Q: What does mBEEF give for wurtzite CdSe [P63mc] (+2% biaxial strain in the (10-10) plane)?
A: The computed minimum direct energy gap is 1.112 eV.
In experiments on unstrained CdSe (hexagonal, P63mc), the band gap is 1.7 eV.

Task: estimate the B1WC result for ordered Ga0.75Al0.25P0.25Sb0.75 [Cm, monoclinic] ((010) plane strained biaxially by +1%).
Answer: computed minimum direct energy gap 0.710 eV

Q: What does DD-r²SCANH give for BeTlAlSe4 [I-4]?
A: The computed minimum direct energy gap is 1.848 eV.

Q: What does optPBE-vdW give for MgAu2S4 [I41/a, tetragonal]?
A: The computed minimum direct energy gap is 0.906 eV.

Q: What does hybrid DFT (HSE06) give for La3YSe6 [P3m1, trigonal]?
A: The computed minimum direct energy gap is 2.549 eV.

Task: estimate the PBE0-1/3+SOC result for ordered Cd0.25Zn0.75WS4 [P2, monoclinic].
Answer: computed minimum direct energy gap 0.968 eV

Q: What does M06-SX give for wurtzite GaN [P63mc] (+1.5% shear strain between [0001] and [1-100])?
A: The computed minimum direct energy gap is 3.551 eV.
As measured, unstrained GaN (2H, P63mc) has a band gap of 3.39 eV (direct).

Q: What does HSEsol give for Cu3AgCl4 [I-42m, tetragonal] ((001) plane strained biaxially by +1.6%)?
A: The computed minimum direct energy gap is 2.078 eV, the strain energy is 0.821 meV atom⁻¹ and the mean in-plane normal stress in the tension-positive convention is 0.399 GPa.

Task: estimate the DFT (LDA) result for Sr3BiBr3 [Pm-3m, cubic].
Answer: computed minimum direct energy gap 1.212 eV

Q: What does PBEsol+SOC give for CsCaP [P4/nmm, tetragonal]?
A: The computed minimum direct energy gap is 1.787 eV.

Q: What does hybrid DFT (HSE06) give for Th4N4BrF3 [I4mm]?
A: The computed minimum direct energy gap is 4.263 eV.

Q: What does DD-RSH-CAM+SOC give for Tl2HfBr6 [C2/m, monoclinic]?
A: The computed minimum direct energy gap is 5.048 eV.